Q: What does r2SCAN+rVV10 give for the reaction O-[C4H12NSi]* + HfCp(OMe)3 → O-Hf(C5H5)(OMe)2* + [C4H12NSi]OMe (HfCp(OMe)3 = (cyclopentadienyl)trimethoxohafnium) at a full inhibitor layer of bis(dimethylamino)dimethylsilane (bound by SiMe2(NMe2)2 + H* → SiC4H12N* + C2H7N; 2.1 per nm²) on amorphous SiO2 with 4.1 OH per nm² (1.45 nm² cell) (remark: an unconfirmed saddle; one patch of a glass that a learned potential made; the slab has a lower form)?
A: The qB(reacting Si, TS) from Bader charge analysis is 3.10 e and the qB(reacting Hf, TS) from Bader charge analysis is 2.52 e.